{"compound": "LaIrGe2", "space_group": "Cmcm", "method": "PET-OMAD-S (machine-learned potential)", "remark": "without LO-TO splitting", "highest Γ-point phonon frequency [cm^-1]": 240}
{"compound": "orthorhombic Co₂Ni₄Pt", "space_group": "Imm2, no. 44", "method": "EAM (force field)", "remark": "without LO-TO splitting", "highest Γ-point phonon frequency [cm^-1]": 303}
{"compound": "Sc3PdGe3", "space_group": "C2/m", "method": "PBEsol", "remark": "without LO-TO splitting", "highest Γ-point phonon frequency [cm^-1]": 280}
{"compound": "tetragonal FeMnTi₂", "space_group": "P4/mmm, no. 123", "method": "r²SCAN", "remark": "doubtful; without LO-TO splitting", "highest Γ-point phonon frequency [cm^-1]": 275}
{"compound": "Ti2Nb2In", "space_group": "C2/m", "method": "PBEsol", "remark": "without LO-TO splitting", "highest Γ-point phonon frequency [cm^-1]": 222}
{"compound": "tetragonal CuGa₂LaMg", "space_group": "I4̄m2, no. 119", "method": "PBEsol", "remark": "without LO-TO splitting", "highest Γ-point phonon frequency [cm^-1]": 282}
{"compound": "WMo6", "space_group": "I4/mmm", "method": "EAM (force field)", "remark": "without LO-TO splitting", "highest Γ-point phonon frequency [cm^-1]": 247}
{"compound": "FeRh4Si2", "space_group": "R-3m", "method": "PET-OMat-S (machine-learned potential)", "remark": "without LO-TO splitting", "highest Γ-point phonon frequency [cm^-1]": 310}
{"compound": "PtNi4Cu4", "space_group": "I4/mmm", "method": "MACE-MPA-0 (machine-learned potential)", "remark": "without LO-TO splitting", "highest Γ-point phonon frequency [cm^-1]": 237}
{"compound": "monoclinic Co₂Fe₃Mn₂", "space_group": "C2/m, no. 12", "method": "PBEsol", "remark": "without LO-TO splitting", "highest Γ-point phonon frequency [cm^-1]": 317}
{"compound": "tetragonal Cu₂Pd₅Ti", "space_group": "I4/mmm, no. 139", "method": "PBEsol", "remark": "without LO-TO splitting", "highest Γ-point phonon frequency [cm^-1]": 232}
{"compound": "monoclinic I₂Pb₃S₂", "space_group": "C2/m, no. 12", "method": "PET-OMat-S (machine-learned potential)", "remark": "without LO-TO splitting", "highest Γ-point phonon frequency [cm^-1]": 220}
{"compound": "tetragonal MoNiPdPt", "space_group": "P4mm, no. 99", "method": "EAM (force field)", "remark": "doubtful: it relaxed to a cell whose proportions differ from the given one's by over 8%; without LO-TO splitting", "highest Γ-point phonon frequency [cm^-1]": 246}
{"compound": "monoclinic Ge₃Si₃Ta₂W", "space_group": "C2, no. 5", "method": "PET-MAD-S 1.6 (machine-learned potential)", "remark": "without LO-TO splitting", "highest Γ-point phonon frequency [cm^-1]": 355}
{"compound": "tetragonal Ga₆Sr", "space_group": "P4/nbm, no. 125", "method": "PBEsol", "remark": "without LO-TO splitting", "highest Γ-point phonon frequency [cm^-1]": 247}
{"compound": "orthorhombic GaLa₂Ni₂", "space_group": "Cmmm, no. 65", "method": "PET-OMat-S (machine-learned potential)", "remark": "without LO-TO splitting", "highest Γ-point phonon frequency [cm^-1]": 147}